Computed values

We ran r2SCAN+D3(BJ)-ATM on YAg2GaS4 (space group I-4) and found that its volume is 23.8 Å³ per atom. We ran HISS on tetragonal MgCdSi2P4 (space group I-4, #82) (biaxial ε_∥ = -2.4%, (001) plane) and found that its theoretical band gap is 2.66 eV.